Crystal  Space group  Case  Theory  Result
tetragonal BaTiO$_3$  P4mm  zinc dopant on a titanium site (Zn$_{Ti}$)  the study of a defect (r2SCAN, against HSE06's band edges, with one trapped carrier's self-interaction removed)  defect formation energy (DFE) with E$_F$ at the center of the band gap, under defect-favoring growth conditions -0.15 eV; ΔH$_f$ of the defect at E$_F$ = E$_{VBM}$ + E$_g$/2 on its energetically preferred site, in its most favorable growth limit -0.15 eV
orthorhombic Y$_2$AgSe  Cmcm  -  DFT-r2SCAN  atomic volume 24.5 Å³/atom